First-principles data

crystal & symmetry & system & method & result \\
\hline
cadmium bromide (CdBr$_2$) & - & freestanding sheet, uniaxial ΔL/L$_0$ = +1% along the in-plane direction orthogonal to a shortest lattice vector & GGA-PBEsol & IP 7.17 eV \\
MoK$_2$F$_6$ & P$\bar{3}$m1 & - & r2SCAN meta-GGA & volumetric mass density 3.575 g/cc; average nearest-neighbor distance 2.139 Å; unit cell dimension a 5.821 Å; lattice parameter c 4.562 Å; average nearest-neighbor distance at the 12-coordinate K site 2.888 Å \\